crystalline Si3Ge (P-4m2) with 1.9×10²⁰ cm⁻³ of As impurities at 0.521% Si-site occupancy, chemically ordered alloy, supercell of neutral dopants, mm2 dopant site with 2 Si and 2 Ge nearest neighbors, lattice constants from undoped r2SCAN, SOC not included | r2SCAN meta-GGA (remark: the same calculation in HSE06 missed its lab check; another form is close in energy, and other methods may prefer it; the sampled k-points may miss some valleys) | conductivity effective mass of the undoped host with an equal electron concentration in jellium: 0.451 m₀ | unscreened plasma energy ħω_p of the undoped host at the same electron density in jellium: 0.759 eV
perovskite SrTiO3 with 4 Pb for Sr in 8 formula units, one quasi-random cell, stress-free, space group P42mc, pseudocubic axes a ≤ b ≤ c | DFT-LDA (remark: not checked against measurements) | lattice parameter a: 3.862 Å | lattice constant b: 3.862 Å | lattice constant c: 3.933 Å | cell volume divided by the number of formula units: 58.64 Å3 | average cation–anion–cation bond angle between linked octahedra: 170.3 degrees
reaction IrCp(CO)2* → IrCp(CO)* + CO* on Ir(211) precovered with 7.7 O per nm², simulation cell of 1.82 nm² in the surface plane | harmonic transition-state theory on RPBE//rev-vdW-DF2 (remark: may be too fast, as any rise to the separated fragments isn't counted) | log₁₀ of the reaction probability per gas-surface collision at 300 °C, without blocking by the layer: -15.4
fluorinated rutile SnO2(110), with 9.3 F per nm², reaction Sn(OiPr)3* + F* → Sn vacancy + SnF(OiPr)3(g) at a top Sn atom (originally bonded to 5 O and 1 F), 1.29 nm² cell | RPBE//r2SCAN+rVV10 (remark: not checked against measurements; a state may be metastable; sensitive to the slab's thickness) | energy to desorb the etch product: 0.06 eV
monoclinic hafnium(IV) oxide, fluorine–lutetium complex (F_O–Lu_Hf), defect charge 0, O site with CN = 3, host d(O–Hf) = 2.04–2.14 Å | r2SCAN meta-GGA | Bader charge on a single O atom at 2.2 Å from the defect centre: -1.37 e | ⟨q_Bader⟩ over 2 O atoms at 2.3 Å from the defect centre: -1.31 e | Bader charge on a single O atom at 2.7 Å from the defect centre: -1.37 e | Bader charge on a single Hf atom at 2.8 Å from the defect centre: 2.66 e | Bader charge on a single O atom at 2.9 Å from the defect centre: -1.36 e | Bader charge on a single Hf atom at 3.1 Å from the defect centre: 2.66 e
cuprite red copper oxide, nitrogen–hydrogen complex (N_O–H_i), charge 0, Cs symmetry, local vibrational mode: the 2nd highest of 5, a bend or wag of H across its bond to N | PBEsol at r2SCAN's lattice (remark: the structure may be metastable in r2SCAN) | harmonic frequency: 844 1/cm
amorphous In-Ga-Zn oxide (In:Ga:Zn = 1:3:6), O atom (bonded to 4 Zn; 2.74 Å from the defect) at interstitial H (charge -1; as H on metal; nearest metals Zn at 1.6 Å, Zn at 1.8 Å, Ga at 2.5 Å, Zn at 3.1 Å and Zn at 3.3 Å) | LAK on r2SCAN geometries (remark: such values missed their lab check; a learned potential made the glass; usually not the lowest form at this charge; the sign means little, as η is near 1) | ¹⁷O C_Q: -1.31 MHz
gaseous MoFCl5, name: pentachlorofluoromolybdenum | binary-encounter-Bethe (BEB) theory on G0W0 levels//ωB97X-D3(BJ) (remark: not checked against measurements) | peak electron-impact total ionization cross section (TICS): 22.6 Å² | electron energy at the ionization cross section maximum: 73 eV